compound, case, method, remark, reaction energy of ligand uptake [eV]
"surface-fluorinated α-Al2O3(0001), 10.2 F nm⁻²", "reaction Al* + F* + SiBr4(g) → AlBr* + SiFBr3(g) at a top Al atom (originally bonded to 3 F and 3 O), reconstructed surface, 1.37 nm² cell", r2SCAN+rVV10, "not checked against measurements; the starting site has a lower form; the surface has many rebuilt forms, and lower ones may exist", -0.27
non-crystalline HfO2 with 6.7 F atoms per square nanometre, "reaction Hf* + PMe3(g) → Hf(PMe3)* at a top Hf atom (originally bonded to 5 F and 1 O), 1.19 nm² slab cell", ωB97M-V//r2SCAN+rVV10, "not checked against measurements; a state may be metastable; one patch of a glass that a learned potential made; the surface is metastable, as it has a lower form", -1.37
α-AlF3(11-20), "reaction Al* + F* + SiCl4(g) → AlCl* + SiFCl3(g) at a top Al atom (originally bonded to 5 F), 1.39 nm² slab cell", rev-vdW-DF2//r2SCAN+rVV10, not checked against measurements, -0.20